Calculated properties

[PET-OMAD-S (machine-learned potential)] A15 V3Pd: min. optical phonon freq. at Γ (imag. as negative) = 130.2 cm-1
[r2SCAN meta-GGA] Y-Ir-In compound Y2Ir2In (space group Immm): min. optical phonon freq. at Γ (imag. as negative) = 81.41 cm-1
[DFT (PBEsol)] Cd3ZnTe4 (space group R3m): min. optical phonon freq. at Γ (imag. as negative) = 24.44 cm-1
[DFT (PBEsol)] V2Ru3Ir3 (space group P-6m2): min. optical phonon freq. at Γ (imag. as negative) = 101.6 cm-1
[r²SCAN+D3(BJ)] cesium manganese arsenide (CsMnAs) (space group P4/nmm) (remark: not the ground state; doubtful: it relaxed to a cell whose proportions differ from the given one's by over 8%): min. optical phonon freq. at Γ (imag. as negative) = 44.32 cm-1
[r2SCAN meta-GGA] iron niobium fluoride (FeNbF6) (space group Fm-3m) (remark: doubtful: the run may have ended in a false, metastable or unconverged electronic or spin state): min. optical phonon freq. at Γ (imag. as negative) = -878.3 cm-1
[MACE-MPA-0 (machine-learned potential)] Ga5N4Sb (space group Cm): min. optical phonon freq. at Γ (imag. as negative) = 67.76 cm-1
[r2SCAN meta-GGA] Zr3CuAu2Ga3Sn3 (space group P-1), (010) in-plane biaxial strain of -3%, no out-of-plane cell relaxation: min. optical phonon freq. at Γ (imag. as negative) = 44.37 cm-1
[HSE06 hybrid DFT] In2GaAsP2 (space group I-4m2): min. optical phonon freq. at Γ (imag. as negative) = 59.24 cm-1
[HSE06 hybrid DFT] rubidium lead antimonide (Rb2PbSb2) (space group Ibam), keeping the Cs2PbSb2 lattice: min. optical phonon freq. at Γ (imag. as negative) = 29.32 cm-1
[HSE06 hybrid DFT] RbLiZrF6 (space group P312): min. optical phonon freq. at Γ (imag. as negative) = 59.82 cm-1
[DFT (PBEsol)] Cd6S5Te (space group Cm): min. optical phonon freq. at Γ (imag. as negative) = 26.54 cm-1
[r2SCAN meta-GGA] Pb3SnSeTe3 (space group P4/mmm), (001) plane strained biaxially by +3%: min. optical phonon freq. at Γ (imag. as negative) = -71.10 cm-1
[MACE-MPA-0 (machine-learned potential)] BaHfSe3 (space group R-3c): min. optical phonon freq. at Γ (imag. as negative) = 11.40 cm-1
[DFT (PBEsol)] KBaHgSb (space group F-43m): min. optical phonon freq. at Γ (imag. as negative) = 44.50 cm-1, Δn (ne − no) = 0.000
[DFT (PBEsol)] Nb4Ni4SiGe3 (space group I4mm), [110] axis strained uniaxially by +1.5%: min. optical phonon freq. at Γ (imag. as negative) = 108.3 cm-1
[DFT (PBEsol)] cesium lanthanum sulfide (CsLaS2) (space group R-3m): min. optical phonon freq. at Γ (imag. as negative) = 55.27 cm-1
[CHGNet 0.3.0 (machine-learned potential)] Na2Fe2OS2 (space group I4/mmm): min. optical phonon freq. at Γ (imag. as negative) = -78.03 cm-1
[DFT (PBEsol)] Lu2S (space group P63mc): min. optical phonon freq. at Γ (imag. as negative) = 42.52 cm-1, ab-plane electron-phonon resistivity at 300 K = 120.4 uOhm cm, phonon-limited resistivity along the c axis at 300 K = 90.43 uOhm cm, λe-ph = 0.533, conduction-electron mean free path at 300 K = 3.332 nm
[DFT (PBEsol)] triclinic Mg2V2O7, [100] axis strained uniaxially by -0.8%: min. optical phonon freq. at Γ (imag. as negative) = 67.57 cm-1, mean clamped-ion dielectric constant = 4.043, zero-frequency electronic refractive index (directional average) = 2.011
[HSE06 hybrid DFT] potassium copper oxide (KCuO) (space group I4/mmm): min. optical phonon freq. at Γ (imag. as negative) = 63.34 cm-1
[DFT (PBEsol)] YSc2InN4 (space group P4/mmm), +2% biaxial strain in the (001) plane: min. optical phonon freq. at Γ (imag. as negative) = -148.4 cm-1
[r2SCAN meta-GGA] ordered PbGe0.5Sn0.5 (space group R-3m): min. optical phonon freq. at Γ (imag. as negative) = 21.38 cm-1
[EAM (force field)] Pt-Cu-Al compound PtCu2Al2 (space group Cm): min. optical phonon freq. at Γ (imag. as negative) = 110.5 cm-1
[SevenNet-0 (machine-learned potential)] barium zinc germanide (Ba2ZnGe) (space group Fm-3m), keeping the Ba2ZnSn lattice: min. optical phonon freq. at Γ (imag. as negative) = 12.81 cm-1
[SevenNet-l3i5 (machine-learned potential)] L10 NiFe, (110) in-plane biaxial strain of +1.5%, no out-of-plane cell relaxation: min. optical phonon freq. at Γ (imag. as negative) = 161.6 cm-1
[DFT (PBEsol)] Sr-Hg-Ga compound SrHg3Ga (space group I4mm), [100] axis strained uniaxially by -0.75%: min. optical phonon freq. at Γ (imag. as negative) = 25.64 cm-1
[DFT (PBEsol)] MgZn4S3Te2 (space group R3m): min. optical phonon freq. at Γ (imag. as negative) = 23.45 cm-1
[DFT (PBEsol)] Mn-Fe-Pd-Ga compound MnFePdGa (space group F-43m): min. optical phonon freq. at Γ (imag. as negative) = 190.2 cm-1
[r2SCAN meta-GGA] MgZnSe2 (space group R-3m): min. optical phonon freq. at Γ (imag. as negative) = 62.06 cm-1
[r2SCAN meta-GGA] Nb-Ru-Ni-Al compound NbRuNiAl (space group I-4m2): min. optical phonon freq. at Γ (imag. as negative) = 147.5 cm-1
[PET-OMat-S (machine-learned potential)] Sc-Co-Zn compound ScCo4Zn (space group F-43m): min. optical phonon freq. at Γ (imag. as negative) = 123.9 cm-1